Simulation summary

Compound, Space group, Theory, C12 [GPa], C13 [GPa], C33 [GPa], C44 [GPa], Largest atomic spin magnetic moment [Bohr magnetons], VRH Poisson's ratio
Co3Ag, P-6m2, DFT (PBEsol), 190.4, 106.7, 311.4, 54.34, 1.655, 0.348
AgAlCo2, P-6m2, DFT (PBEsol), 131.6, 67.31, 259.4, 54.94, 0.993, 0.309